With r²SCAN+D3(BJ), we obtain for C$_{2}$H$_{5}$O$_{3}$Re (P2$_{1}$/c, monoclinic) (at 6 GPa) (remark: doubtful) an orientationally averaged effective hole mass (harmonic average) of 2.328 mₑ.
In the lab, ZnS (phase not stated) shows a hole mass of 0.59 m_e. Calculations on ZnS (P3m1) with r2SCAN yield an orientationally averaged effective hole mass (harmonic average) of 0.426 mₑ.
Calculations on CO$_{2}$ (R$\bar{3}$c, rhombohedral) (at 2 GPa) with r²SCAN+rVV10 yield an orientationally averaged effective hole mass (harmonic average) of 3.760 mₑ.
With LDA, we obtain for SrTiV$_{2}$O$_{8}$ (C2/m, monoclinic) an orientationally averaged effective hole mass (harmonic average) of 2.144 mₑ.
With optB88-vdW, we obtain for C$_{26}$H$_{26}$S$_{2}$ (P$\bar{1}$, triclinic) an orientationally averaged effective hole mass (harmonic average) of 2.121 mₑ.
With PBEsol, we obtain for SrPb$_{4}$O$_{5}$ (C2/m, monoclinic) (remark: doubtful) an orientationally averaged effective hole mass (harmonic average) of 0.655 mₑ.
Calculations on AgCN (R3m, rhombohedral) with rVV10 yield an orientationally averaged effective hole mass (harmonic average) of 1.429 mₑ, an elastic stiffness constant C$_{11}$ of 19.53 GPa, an elastic stiffness constant C$_{12}$ of 9.38 GPa, an elastic stiffness constant C$_{13}$ of 16.59 GPa and an elastic stiffness constant C$_{33}$ of 392.2 GPa.
Calculations on CuCdAlS$_{3}$ (Cm, monoclinic) with revTPSS (remark: doubtful) yield an orientationally averaged effective hole mass (harmonic average) of 1.056 mₑ.
With BEEF-vdW, we obtain for K2SnHfSe4 (Imma) an orientationally averaged effective hole mass (harmonic average) of 0.291 mₑ.
With r2SCAN, we obtain for AgSbF$_{4}$ (P4/mmm, tetragonal) an orientationally averaged effective hole mass (harmonic average) of 1.634 mₑ and a median ħω of optical transitions of 7.667 eV.
With WC, we obtain for Pb$_{5}$SnTe$_{6}$ (C2/m, monoclinic) an orientationally averaged effective hole mass (harmonic average) of 0.096 mₑ.
With BLYP, we obtain for Ca$_{3}$Hf$_{2}$S$_{7}$ (I4/mmm, tetragonal) (remark: doubtful: the gap is so narrow that the bands may be inverted) an orientationally averaged effective hole mass (harmonic average) of 0.668 mₑ.
Calculations on C$_{6}$H$_{8}$B$_{2}$O$_{4}$ (P$\bar{1}$, triclinic) (+2.4% biaxial strain in the (010) plane) with mTASK (remark: doubtful) yield an orientationally averaged effective hole mass (harmonic average) of 2.081 mₑ.
With rSCAN, we obtain for Cs$_{2}$TaOCl$_{5}$ (I4mm, tetragonal) an orientationally averaged effective hole mass (harmonic average) of 2.250 mₑ.
Calculations on Mg$_{3}$Cd$_{2}$Zn$_{3}$O$_{8}$ (Cm, monoclinic) (at 3 GPa) with WC yield an orientationally averaged effective hole mass (harmonic average) of 0.805 mₑ.
Calculations on BaSrSnO$_{4}$ (Cmcm, orthorhombic) with r2SCAN (remark: doubtful) yield an orientationally averaged effective hole mass (harmonic average) of 1.485 mₑ.
Calculations on NaNbO$_{3}$ (P4mm, tetragonal) (+1.8% shear strain between [001] and [110]) with r2SCAN (remark: doubtful) yield an orientationally averaged effective hole mass (harmonic average) of 1.579 mₑ.
With PBEsol, we obtain for Mg3Cd2ZnSe6 (P3m1) an orientationally averaged effective hole mass (harmonic average) of 0.380 mₑ, a modulus of rigidity (Hill average) of 15.53 GPa, a polycrystalline Young's modulus (Hill) of 42.31 GPa, an elastic stiffness constant C$_{11}$ of 72.69 GPa and an elastic stiffness constant C$_{12}$ of 42.67 GPa.
Calculations on C$_{22}$H$_{18}$O$_{2}$ (P$\bar{1}$, triclinic) with SG4 (remark: doubtful) yield an orientationally averaged effective hole mass (harmonic average) of 4.042 mₑ.
Calculations on CI$_{4}$ (Fdd2, orthorhombic) with r²SCAN+D3(BJ) (remark: doubtful) yield an orientationally averaged effective hole mass (harmonic average) of 1.786 mₑ.
With mBJ, we obtain for Sn3SiS4Se4 (P2/m) (+0.75% biaxial strain in the (100) plane) (remark: doubtful) an orientationally averaged effective hole mass (harmonic average) of 0.607 mₑ.
Calculations on Sc3BN4 (Imm2) with PBEsol yield an orientationally averaged effective hole mass (harmonic average) of 0.689 mₑ.
Calculations on C$_{18}$H$_{10}$Cl$_{2}$O$_{2}$S$_{2}$ (P$\bar{1}$, triclinic) (-2.4% uniaxial strain along [100]) with HISS (remark: doubtful) yield an orientationally averaged effective hole mass (harmonic average) of 7.028 mₑ.
With LAK, we obtain for MgBeSi$_{2}$As$_{4}$ (I$\bar{4}$, tetragonal) (-3% biaxial strain in the (001) plane) an orientationally averaged effective hole mass (harmonic average) of 0.289 mₑ, a strain energy per atom of 15.77 meV/atom and an average of the two in-plane principal stresses (tension taken as positive) of -4.012 GPa.
With LDA, we obtain for Tl$_{2}$NbO$_{3}$F (I4mm, tetragonal) (remark: doubtful: it relaxed to a cell whose proportions differ from the given one's by over 8%) an orientationally averaged effective hole mass (harmonic average) of 0.781 mₑ.
With mTASK, we obtain for ICl3 (P-1) (at 0.5 GPa) an orientationally averaged effective hole mass (harmonic average) of 2.244 mₑ.
Calculations on La2CCl2 (P-3m1) with LDA yield an orientationally averaged effective hole mass (harmonic average) of 1.974 mₑ.
Calculations on pyrite PtN$_{2}$ (-1.5% biaxial strain in the (111) plane) with r2SCAN yield an orientationally averaged effective hole mass (harmonic average) of 0.274 mₑ, a strain energy per atom of 7.377 meV/atom and an average of the two in-plane principal stresses (tension taken as positive) of -8.590 GPa.
With rev-vdW-DF2, we obtain for Zr$_{3}$PtS$_{8}$ (P$\bar{3}$m1, trigonal) an orientationally averaged effective hole mass (harmonic average) of 0.977 mₑ.
Calculations on C$_{7}$H$_{5}$Br$_{2}$NO$_{2}$ (P$\bar{1}$, triclinic) (at 3 GPa) with r²SCAN+D3(BJ) (remark: doubtful) yield an orientationally averaged effective hole mass (harmonic average) of 2.323 mₑ.
With PBEsol, we obtain for GaBN$_{2}$ (P3m1, trigonal) (-1% biaxial strain in the (0001) plane) an orientationally averaged effective hole mass (harmonic average) of 0.719 mₑ, a strain energy per atom of 3.038 meV/atom and an average of the two in-plane principal stresses (tension taken as positive) of -5.522 GPa.
With mBJ, we obtain for InF3 (R-3c) (remark: doubtful) an orientationally averaged effective hole mass (harmonic average) of 2.610 mₑ.